formula, case, functional, elastic strain energy [meV atom⁻¹], mean in-plane normal stress in the tension-positive convention [GPa]
rhombohedral Al4C3, +1.5% (0001) biaxial strain, SCAN, 6.765, 6.374